Computed values

With r²SCAN+U, we obtain for BiFeO4 (bismuth iron oxide) [I41md] an electron density of states mass of 0.23 m_e, an effective density of conduction states at 300 K of 2.8e+18 per cm³, a distance to the next conduction band of its spin of 1.66 eV, a hole mass of 1.8 m_e, a hole density of states mass of 4.0 m_e and an effective density of valence states at 300 K of 2e+20 per cm³.
With r²SCAN+rVV10, we obtain for intermetallic Ba2AgBi2 [C2/m] a field gradient Vzz (Ag) of 13.8 ×10²¹ V/m² and a field gradient's asymmetry (Ag) of 0.40.
With DFT (r2SCAN), we obtain for Rb2KAcF8 (rubidium potassium actinium fluoride) [I-4m2] an energy of formation of -2.92 eV/atom.
Calculations on PI3 [P-31m] with r²SCAN+rVV10 yield a nearest neighbours (P–I) of 2.78 Å.
With r²SCAN+U, we obtain for Na2Mn(PO4)F [P21/c] an electrons per atom (filled shells, F 2p) of 5.8 and a band centre from the valence band top (filled shells, F 2p) of -3.98 eV.
Calculations on BaMo6Te6 [P-6] with hybrid DFT (HSE06) yield a theoretical band gap with spin-orbit coupling of 0.00 eV.
Calculations on Zn3Ga2Se6 [R3] with DFT (r2SCAN) yield a nearest neighbours (Zn–Se) of 2.37 Å and a nearest neighbours (Ga–Se) of 2.42 Å.
Calculations on YZr3Zn4 [R-3m] with DFT (r2SCAN) yield an interband ε2 (0.5 eV) of 39, an interband ε2 (0.75 eV) of 30, an interband ε2 (1 eV) of 24, an interband ε2 (1.25 eV) of 25, an interband ε2 (1.5 eV) of 27 and an interband ε2 (2 eV) of 23.
Calculations on La2ScPt2 [P4/mbm] with DFT (r2SCAN) yield a field gradient Vzz (La) of -8.66 ×10²¹ V/m², a field gradient's asymmetry (La) of 0.10, a quadrupole coupling size (La) of 43.1 MHz, a highest NQR line (La) of 9.24 MHz, a field gradient Vzz (Sc) of 2.75 ×10²¹ V/m² and a field gradient's asymmetry (Sc) of 0.00.
With hybrid DFT (HSE06), we obtain for AcBi2O4At [P4/mmm] a theoretical band gap of 1.07 eV.
With r²SCAN with spin–orbit coupling, we obtain for C16H12Cu2HgI4N2S [C2/c] a r2SCAN gap with the coupling of 1.53 eV.
Calculations on RuI2Br [Amm2] with r²SCAN+rVV10 yield an interband ε2 (0.5 eV) of 3.1, an interband ε2 (0.75 eV) of 2.8, an interband ε2 (1 eV) of 1.1, an interband ε2 (1.25 eV) of 1.6, an interband ε2 (1.5 eV) of 3.5 and an interband ε2 (2 eV) of 5.2.
Calculations on intermetallic Ta8Nb3 [C2/m] with DFT (r2SCAN) yield an elastic constant (C44) of 58.5 GPa, an elastic constant (C55) of 56.1 GPa, an elastic constant (C66) of 56.5 GPa, an elastic constant (C15) of -0.2 GPa, an elastic constant (C25) of -0.8 GPa and an elastic constant (C35) of 0.7 GPa.
Calculations on LaScSe2 (lanthanum scandium selenide) [R-3m] with DFT (r2SCAN) yield a volume of 24.1 Å³/atom.
Calculations on MgHf4S8 (magnesium hafnium sulfide) [C2/m] with DFT (r2SCAN) yield an energy of formation of -1.76 eV/atom.
Calculations on ZrCuAgZn [F-43m] with DFT (r2SCAN) yield an absorption of a small sphere in water (400 to 700 nm) of 18 μm²/μm³ and an absorption of a small sphere in water (700 to 1350 nm) of 6.7 μm²/μm³.